Crystal & Symmetry & Case & Method & Remark & Result \\
\hline
tetragonal Ta$_3$W$_4$Cr & P4/mmm, No. 123 & tungsten-site molybdenum ($\mathrm{Mo_{W}}$) (14-fold site), 1 in 16 & r²SCAN+SOC & - & density of states within about 0.4 eV of the Fermi energy 0.561 states/eV per atom \\
SrPt2In2 & P-1 & - & SG4 & - & density of states within about 0.4 eV of the Fermi energy 0.479 states/eV per atom \\
MnFeAl2 & I-4m2 & - & r²SCAN+rVV10 & - & density of states within about 0.4 eV of the Fermi energy 0.493 states/eV per atom; spin polarization near E$_F$ -56.62 %; largest single-site spin moment (m$_{max}$) 3.175 μB \\
orthorhombic Ba$_4$GeP & Fddd, No. 70 & neutral vacant germanium site ($\mathrm{Va_{Ge}}$), 24-atom cell & vdW-DF2 & - & density of states within about 0.4 eV of the Fermi energy 0.787 states/eV per atom \\
tetragonal TaMo & I4/mmm, No. 139 & tantalum-site zirconium ($\mathrm{Zr_{Ta}}$) (8-fold site), 1 in 16 & HSE12s & - & density of states within about 0.4 eV of the Fermi energy 0.585 states/eV per atom \\
PdCu8 & I4/mmm & - & N12 & - & density of states within about 0.4 eV of the Fermi energy 0.276 states/eV per atom \\
tetragonal LaY$_2$Pd$_9$ & P4/mmm, No. 123 & palladium-site copper ($\mathrm{Cu_{Pd}}$) (site 2 of 4), 1 in 18 & DFT (PBEsol) & - & density of states within about 0.4 eV of the Fermi energy 0.358 states/eV per atom \\
tetragonal Ag$_2$CuSbSe$_4$ & I$\bar{4}$2m, No. 121 & silver-site magnesium ($\mathrm{Mg_{Ag}}$), 1 in 8 & DFT (r2SCAN) & - & density of states within about 0.4 eV of the Fermi energy 0.286 states/eV per atom \\
hexagonal HfCoGe & P$\bar{6}$2c, No. 190 & cobalt-site iridium ($\mathrm{Ir_{Co}}$) (next to 6 Ge and 3 Hf), 1 in 12 & DFT (r2SCAN) & - & density of states within about 0.4 eV of the Fermi energy 0.417 states/eV per atom \\
triclinic MoVS$_3$Se & P1, No. 1 & molybdenum-site tantalum ($\mathrm{Ta_{Mo}}$) (next to 4 S and 2 Se), 1 in 4 & DFT (LDA) & - & density of states within about 0.4 eV of the Fermi energy 0.616 states/eV per atom; net spin magnetic moment per cell 0.004 μB; largest single-site spin moment (m$_{max}$) 0.002 μB \\
monoclinic LaSi (lanthanum monosilicide) & P2$_1$/m, No. 11 & - & DFT (LDA) & - & density of states within about 0.4 eV of the Fermi energy 0.844 states/eV per atom \\
tetragonal Ca$_2$Ag$_2$CoO$_2$S$_2$ & I4/mmm, No. 139 & - & BEEF-vdW & doubtful: the average over energy may be far from the value at the Fermi level itself, and can even change the other way & density of states within about 0.4 eV of the Fermi energy 0.400 states/eV per atom \\